Simulation summary

Q: What does r2SCAN+rVV10 give for the (11-20) surface of BaNiGe2 (#166) (8.1 Å thick film)?
A: The surface energy per unit area is 0.89 J/m2.

Q: What does r²SCAN give for the (100) surface of FeIr2Pt (I-4m2) (7.6 Å film) (remark: doubtful: it includes the strain energy of another functional's geometry)?
A: The surface energy per unit area is 2.57 J/m2.

Task: estimate the PET-OMAD-S (machine-learned potential) result for the (100) surface of AuCuZn2 (#59) (6.6 Å thick film).
Answer: surface energy per unit area 1.01 J/m2

Task: estimate the r2SCAN-L result for the (100) surface of MgZn2SSe2 (#119) (7.9 Å thick film) (remark: doubtful: it includes the strain energy of another functional's geometry).
Answer: surface energy per unit area 0.45 J/m2

Task: estimate the HSE06 result for the (10-11) surface of La2PtAl6Si4 (R-3m) (3.6 Å film) (remark: doubtful: it includes the strain energy of another functional's geometry).
Answer: surface energy per unit area 1.21 J/m2

Q: What does GGA-PBEsol give for the (110) surface of Ba3ZnN2O (P4/mmm) (8.6 Å film)?
A: The surface energy per unit area is 0.41 J/m2.

Q: What does HSE06 give for the (001) surface of RuAl12 (#204) (7.5 Å thick film) (remark: doubtful: it includes the strain energy of another functional's geometry)?
A: The surface energy per unit area is 1.16 J/m2.

Q: What does HSE06 give for the (11-20) surface of CuGePSe (R3m) (5.8 Å film) (remark: doubtful: it includes the strain energy of another functional's geometry)?
A: The surface energy per unit area is 0.58 J/m2.

Task: estimate the vdW-DF-C09 result for the (100) surface of Cs2NiBr5 (#107) (11.3 Å thick film) (remark: doubtful: it includes the strain energy of another functional's geometry).
Answer: surface energy per unit area 0.26 J/m2

Q: What does HSEsol+SOC give for the (10-10) surface of YSc2S3 (P-3m1) (12.9 Å film) (remark: doubtful: it includes the strain energy of another functional's geometry)?
A: The surface energy per unit area is 1.25 J/m2.

Task: estimate the GGA-PBEsol result for the (010) surface of LaYSc2O6 (#31) (11.5 Å thick film).
Answer: surface energy per unit area 1.20 J/m2

Q: What does PET-MAD-S 1.6 (machine-learned potential) give for the (100) surface of SrCaMgAsSb (#36) (4.5 Å thick film)?
A: The surface energy per unit area is 0.75 J/m2.

Task: estimate the N12 result for the (010) surface of ScZr7 (#71) (9.8 Å thick film) (remark: doubtful: it includes the strain energy of another functional's geometry).
Answer: surface energy per unit area 1.94 J/m2

Q: What does r2SCAN+D3(BJ)+SOC give for the (100) surface of Nb2Ir2In (#127) (11.5 Å thick film) (remark: doubtful: it includes the strain energy of another functional's geometry)?
A: The surface energy per unit area is 2.78 J/m2.

Q: What does HISS give for the (010) surface of Sc6PAs5 (C2/m) (11.4 Å film) (remark: doubtful: it includes the strain energy of another functional's geometry)?
A: The surface energy per unit area is 1.50 J/m2.

Q: What does EAM (force field) give for the (100) surface of WCo2Ni (#119) (7.1 Å thick film)?
A: The surface energy per unit area is 2.15 J/m2.

Task: estimate the HISS result for the (11-20) surface of Ir (#166) (10.8 Å thick film) (remark: doubtful: it includes the strain energy of another functional's geometry).
Answer: surface energy per unit area 3.17 J/m2

Q: What does HSE06 give for the (10-10) surface of AlSnO3 (#162) (8.6 Å thick film)?
A: The surface energy per unit area is 1.10 J/m2.

Task: estimate the r²SCAN result for the (001) surface of Zr4CuSe4S4 (#216) (5.2 Å thick film).
Answer: surface energy per unit area 0.52 J/m2

Task: estimate the r2SCAN+D3(BJ)-ATM result for the (110) surface of ordered Cd0.75Hg0.25O (#31) (9.6 Å thick film).
Answer: surface energy per unit area 0.92 J/m2

Task: estimate the r²SCAN result for the (100) surface of Pt2CuIn (#139) (6.0 Å thick film).
Answer: surface energy per unit area 1.60 J/m2

Q: What does r²SCAN give for the (10-10) surface of Sc3Cu4Si2 (#189) (21.9 Å thick film)?
A: The surface energy per unit area is 1.88 J/m2.

Task: estimate the GGA-PBEsol result for the (010) surface of Au2Al (Cmc21) (13.3 Å film).
Answer: surface energy per unit area 1.31 J/m2

Q: What does PET-OMat-S (machine-learned potential) give for the (11-20) surface of CsScCdCl6 (P312) (6.7 Å film)?
A: The surface energy per unit area is 0.11 J/m2.

Q: What does PET-MAD-S 1.6 (machine-learned potential) give for the (11-20) surface of La2RhAs2 (#194) (4.2 Å thick film)?
A: The surface energy per unit area is 1.02 J/m2.

Q: What does EAM (force field) give for the (110) surface of TiPtCuAl (#216) (6.5 Å thick film)?
A: The surface energy per unit area is 1.56 J/m2.

Q: What does HSE06 give for the (100) surface of CsNaHgTe2 (#119) (11.9 Å thick film)?
A: The surface energy per unit area is 0.22 J/m2.

Q: What does HSE06 give for the (001) surface of MoRu6Al5 (#71) (19.0 Å thick film) (remark: doubtful: it includes the strain energy of another functional's geometry)?
A: The surface energy per unit area is 2.48 J/m2.

Task: estimate the HSE06 result for the (10-10) surface of Rb2LiCrI6 (#164) (13.6 Å thick film).
Answer: surface energy per unit area 0.06 J/m2

Task: estimate the r²SCAN result for the (101) surface of PdSn4 (P4/nbm) (8.5 Å film).
Answer: surface energy per unit area 0.43 J/m2

Q: What does r²SCAN give for the (010) surface of Sc3Sb2Te (#12) (12.3 Å thick film)?
A: The surface energy per unit area is 1.22 J/m2.

Q: What does r2SCAN+SOC give for the (11-20) surface of NbPtCu (P-6m2) (6.5 Å film) (remark: doubtful: it includes the strain energy of another functional's geometry)?
A: The surface energy per unit area is 2.37 J/m2.